crystal, space group, case, functional, result, measured
ordered Ba0.5Sr0.5TiO3, P4mm, -, DFT-PBE, a-axis length 5.617 angstrom; lattice constant c 4.077 angstrom; density 5.378 g/cm^3; average nearest-neighbor distance ⟨d_NN⟩ 2.085 angstrom, -
Zr5SiSn3, P6_3/mcm, -, DFT-PBEsol, volume 20.7 A^3/atom, -
V4GaS8, F-43m, -, DFT-PBEsol, net magnetization 0.33 Bohr magnetons per atom, saturation moment per atom 0.062 μB
matlockite-type LaOCl, -, +3% biaxial (001) strain at constant perpendicular cell length, HSE06@PBE, computed minimum direct energy gap 6.801 eV, -
PtTe, R-3m, -2.4% biaxial strain in the (10-10) plane, r²SCAN+D3(BJ), electronic DOS in a window of about ±0.2 eV centered on the Fermi energy 0.444 states/eV per atom; average Fermi velocity 8.554 10⁵ m/s; ΔE vs. the undeformed cell 8.371 meV per atom; average of the two in-plane principal stresses (tension taken as positive) -2.401 GPa, -
PbFCl-type BaFBr, -, -, DFT (r2SCAN), harmonic mean of the directional hole effective masses 1.328 m_0, -
HfZrSnS6, P3m1, -, DFT-PBE, a-axis length 4.474 angstrom; lattice constant c 11.33 angstrom; density 4.909 g/cm^3; average nearest-neighbor distance ⟨d_NN⟩ 2.639 angstrom; minimum first-shell coordination distance d_min of Sn 2.888 angstrom; longest Sn bond length in the first coordination shell 2.891 angstrom, -
ZrTi3MoN5, R3m, -2.4% biaxial (0001) strain at constant perpendicular cell length, DFT-PBEsol, average nearest-neighbor distance ⟨d_NN⟩ 2.094 angstrom; minimum first-shell coordination distance d_min of Zr 2.197 angstrom; longest Zr bond length in the first coordination shell 2.217 angstrom, -